DFT results

compound & space group & system & functional & remark & result \\
\hline
GeTeS & P-3m1 & - & r2SCAN+rVV10 & - & net moment 0.00 μB per atom \\
VTaO4 & I41md & - & r2SCAN+U & - & lead of the best altermagnetic order over the best other -33.1 meV per magnetic atom \\
Fe8P & P63/mmc & - & r²SCAN & - & bulk modulus 163 GPa \\
Al2Co & C2/c & non-spin-polarized & r²SCAN & - & density 4.62 g/cm³; cohesive energy 4.31 eV/atom; states at Fermi level 0.506 per eV per atom \\
BAsO3Se & P21 & - & r²SCAN & - & density 3.38 g/cm³; energy above competing phases 15 meV/atom; cohesive energy 4.92 eV/atom \\
ZrCa2S4 & Pnma & - & r2SCAN+rVV10 & - & energy of formation -2.15 eV per atom \\
FeP3N6 & Pna21 & - & r2SCAN+rVV10 & - & density 3.50 g/cm³; energy above competing phases -17 meV/atom; cohesive energy 4.86 eV/atom \\
WB2O5 & P21/c & - & HSE06 & - & calculated band gap 1.69 eV \\
BaGeO6S & P-1 & - & r²SCAN & - & net moment 0.00 μB per atom \\
SnCuCaS2 & P21/m & - & r²SCAN & - & calculated band gap 0.00 eV \\
NbTa2LiO8 & Cmmm & - & r²SCAN & - & density 6.52 g/cm³; cohesive energy 6.63 eV/atom; states at Fermi level 0.219 per eV per atom \\
VAsO4F & Cm & - & r2SCAN+U+rVV10 & - & volume 15.4 Å³ per atom \\
VRhOF4 & P21/c & - & r2SCAN+U & the magnetic order is undecided & net moment 0.29 μB per atom \\
MoPt2O7 & P21/c & - & PBEsol & - & density 9.09 g/cm³; energy above competing phases 37 meV/atom \\
Ir5Mn3 & Cmmm & - & r²SCAN & - & net moment 0.26 μB per atom \\
K3MnGa2O6(OH)4 & P1 & - & r²SCAN & - & volume 14.0 Å³ per atom \\
NbZrSi2 & P-1 & - & r²SCAN & - & volume 16.6 Å³ per atom \\
Nb4SbS8 & Pmma & - & r2SCAN+rVV10 & - & net moment 0.00 μB per atom \\
Zn4O2NF & I-4 & - & r²SCAN & - & bulk modulus 125 GPa \\
HfNi2N & C2/m & - & the learned potential PET-OMATPES, at its own relaxed structure and not DFT's & - & volume in a learned potential, at its own relaxed structure 11.35 Å³ per atom; formation energy in a learned potential, at its own relaxed structures -0.916 eV per atom; energy above rivals in a learned potential, at its own relaxed structures 71 meV per atom \\
Cu3P2O8 & P21/c & - & HSE06 & - & calculated least direct gap 3.91 eV \\
Al3PdFe2 & C2/m & - & r²SCAN & - & energy of formation -0.41 eV per atom \\
MgSn2Sb2 & R-3m & - & r2SCAN+rVV10 & - & shear modulus 27 GPa; Young's modulus 69 GPa \\
Ti2ZnGeS6 & Pm & - & r2SCAN+rVV10 & - & volume 20.7 Å³ per atom \\
TiGe2O6 & Pnnm & - & r2SCAN+U & - & calculated band gap 1.97 eV \\
RuY2O5 & P42/m & - & r²SCAN & - & energy of formation -2.84 eV per atom \\
MgSiO5C & P21 & - & r2SCAN+rVV10 & - & net moment 0.00 μB per atom \\
PtCoFe2 & P4/mmm & - & r²SCAN & - & net moment 0.00 μB per atom \\
V2CrH6 & Immm & - & PBEsol & - & energy of formation -0.22 eV per atom \\
Mn4WNb & F-43m & - & r²SCAN & - & bulk modulus 116 GPa \\
Fe2CsO4 & P6322 & - & r2SCAN+U & - & density 3.97 g/cm³; energy above competing phases 110 meV/atom \\
AuCo3O6 & C2/m & - & r2SCAN+U & - & density 7.97 g/cm³; energy above competing phases 47 meV/atom \\